Pt₅Rh₂Co (Fmmm) by r2SCAN meta-GGA => E_form -0.1 eV atom⁻¹
BaLa2Se4 (Pnma) by r2SCAN+rVV10 => E_form -2.4 eV atom⁻¹
Al₂ZnCu₈ (P1̄) by r2SCAN meta-GGA => E_form -0.2 eV atom⁻¹
TlPu(SO4)2 (C2/m) by r2SCAN meta-GGA => E_form -1.9 eV atom⁻¹
NbCaLi₂F₈ (I4̄) by r2SCAN meta-GGA => E_form -3.5 eV atom⁻¹
Pd₄MnTi₃ (P4/mmm) by r2SCAN meta-GGA => E_form -0.5 eV atom⁻¹
FeMnNbTi (F4̄3m) by r2SCAN meta-GGA => E_form -0.1 eV atom⁻¹
AuY₂Ca (Cmcm) by r2SCAN meta-GGA => E_form -0.4 eV atom⁻¹